## Ru segregated at the Σ3 (111)[1-10] symmetric tilt grain boundary in fcc Ir, one solute atom per 0.77 nm²
r2SCAN results
remark: not checked against measurements
free-surface segregation energy from a substitutional site in bulk Ir (negative if bound) (solute left where the cleavage finds it): 0.28 eV